Computed values

r2SCAN run on orthorhombic La2PtAg3 intermetallic (No. 25) finished: n(La 5d) per atom summed over filled states = 2.2, centroid of the occupied La 5d PDOS (E_F = 0) = -2.40 eV, n(La 4f) per atom summed over filled states = 0.2, centroid of the occupied La 4f PDOS (E_F = 0) = -2.17 eV, n(Pt 5d) per atom summed over filled states = 9.0, centroid of the occupied Pt 5d PDOS (E_F = 0) = -3.01 eV